{"compound": "Mn3NiSi4", "space_group": "R3", "method": "r2SCAN", "enthalpy of formation [eV atom⁻¹]": -0.34}
{"compound": "SrGa2Si2", "space_group": "Pnma", "system": "no spin", "method": "r2SCAN", "enthalpy of formation [eV atom⁻¹]": -0.32}
{"compound": "Sc2RhIr11Sn2B2", "space_group": "Pmm2", "method": "r2SCAN", "enthalpy of formation [eV atom⁻¹]": -0.49}
{"compound": "GaSnSbSe5", "space_group": "C2/m", "method": "r²SCAN+rVV10", "enthalpy of formation [eV atom⁻¹]": -0.34}
{"compound": "ZrLa3N4", "space_group": "P-1, triclinic", "method": "r2SCAN", "enthalpy of formation [eV atom⁻¹]": -1.61}
{"compound": "Zr2SnSb3", "space_group": "P-4m2", "method": "r2SCAN", "enthalpy of formation [eV atom⁻¹]": -0.58}
{"compound": "ScZr3N5", "space_group": "Pbam", "method": "r2SCAN", "enthalpy of formation [eV atom⁻¹]": -1.84}
{"compound": "KFr2Sb", "space_group": "F-43m, cubic", "method": "r²SCAN+rVV10", "enthalpy of formation [eV atom⁻¹]": -0.50}
{"compound": "Bi5Ta3", "space_group": "P4/mmm, tetragonal", "method": "r²SCAN+rVV10", "enthalpy of formation [eV atom⁻¹]": 0.04}
{"compound": "elpasolite Rb2KScF6", "space_group": "Fm-3m", "method": "r2SCAN", "enthalpy of formation [eV atom⁻¹]": -3.56}
{"compound": "Sc2BiO5", "space_group": "Cc, monoclinic", "method": "r²SCAN+rVV10", "enthalpy of formation [eV atom⁻¹]": -2.83}
{"compound": "WCo6Si", "space_group": "P-6m2", "method": "r2SCAN", "enthalpy of formation [eV atom⁻¹]": 0.05}
{"compound": "CaCu3Rh2Ge2O12", "space_group": "Pn-3", "method": "r2SCAN", "enthalpy of formation [eV atom⁻¹]": -1.38}
{"compound": "FeIn2SiSe6", "space_group": "P-4", "method": "r²SCAN+rVV10", "enthalpy of formation [eV atom⁻¹]": -0.54}
{"compound": "Ga2ScO2", "space_group": "P21/c, monoclinic", "method": "r2SCAN", "enthalpy of formation [eV atom⁻¹]": -2.18}
{"compound": "BiGaTiS5", "space_group": "P21/m", "method": "r²SCAN+rVV10", "enthalpy of formation [eV atom⁻¹]": -0.92}